DFT results

Within r2SCAN meta-GGA, Pr5As2O10Cl in C2/m is found to have a wavenumber of the highest-lying longitudinal polar phonon of 763 cm-1.
Within r2SCAN meta-GGA, Al10Ge2O19 in Cmc2_1 is found to have a wavenumber of the highest-lying longitudinal polar phonon of 1045 cm-1.
SrCaZnSbAs in Cmc2_1 was studied in r2SCAN and r2SCAN+rVV10, where its wavenumber of the highest-lying longitudinal polar phonon equals 255 cm-1.
Within r2SCAN meta-GGA, CaTi(PO4)2 in C2/c is found to have a wavenumber of the highest-lying longitudinal polar phonon of 1208 cm-1.
Within r2SCAN meta-GGA, ErZnAsO in P4/nmm is found to have a wavenumber of the highest-lying longitudinal polar phonon of 555 cm-1.
Within r2SCAN+U and HSE06, Co(VO)2(PO4)2 in P2_1/c is found to have a wavenumber of the highest-lying longitudinal polar phonon of 1235 cm-1.
Within r2SCAN and r2SCAN+rVV10, thorium diselenide (ThSe2) in Pnma is found to have a wavenumber of the highest-lying longitudinal polar phonon of 231 cm-1.
Within r2SCAN and r2SCAN+rVV10, Ge2S3 in Pnma is found to have a wavenumber of the highest-lying longitudinal polar phonon of 369 cm-1.
Ba2ZrVO6 in I4/mmm was studied in r2SCAN+U and HSE06, where its wavenumber of the highest-lying longitudinal polar phonon equals 744 cm-1.
KBiP2Se6 in P21 was studied in r2SCAN and r2SCAN+rVV10, where its wavenumber of the highest-lying longitudinal polar phonon equals 524 cm-1.
SrPtWO6 in P312 was studied in r2SCAN meta-GGA, where its wavenumber of the highest-lying longitudinal polar phonon equals 705 cm-1.
Within r2SCAN meta-GGA, Ba2LuNbO6 in Fm-3m (remark: has imaginary modes) is found to have a wavenumber of the highest-lying longitudinal polar phonon of 698 cm-1.
Within r2SCAN and r2SCAN+rVV10, RbBaPS4 in Pnma is found to have a wavenumber of the highest-lying longitudinal polar phonon of 589 cm-1.
Mg4FeO5 in P-1 was studied in r2SCAN+U and HSE06, where its wavenumber of the highest-lying longitudinal polar phonon equals 708 cm-1.
Bi2FeO(SeO3)2Cl3 in P2_1/m was studied in r2SCAN+U+rVV10 and HSE06, where its wavenumber of the highest-lying longitudinal polar phonon equals 847 cm-1.
Ge3O4 in Pbam was studied in r2SCAN meta-GGA, where its wavenumber of the highest-lying longitudinal polar phonon equals 691 cm-1.